Simulation summary

RuPd2NiGe2 in P42/nmc by PET-OMat-S (machine-learned potential) => E_form -0.32 eV per atom
Mg3In2Ga in Cmmm by SevenNet-l3i5 (machine-learned potential) => E_form -0.10 eV per atom
Ca3AgIn2 in P4/mmm by PET-OMAD-S (machine-learned potential) => E_form -0.43 eV per atom
Rb2ThAg2Se4 in C2/m by PBEsol => E_form -1.11 eV per atom